DFT results

Zn3CdS2SeTe (space group #8), +1.5% isotropic strain within the (001) plane; DFT-PBEsol; energy relative to the unstrained cell 3.102 meV/atom; mean in-plane stress, positive in tension 1.519 GPa
AlB2-type YB2 (space group P6/mmm), -2% biaxial strain in the (0001) plane; PET-MAD-S 1.6 (machine-learned potential); energy relative to the unstrained cell 10.59 meV/atom; mean in-plane stress, positive in tension -7.073 GPa